Computed values

3C-SiC in F-43m by WC (remark: doubtful: it includes the strain energy of another functional's geometry) → relative energy E_rel (reference: P3m1 structure) -1.03 meV/atom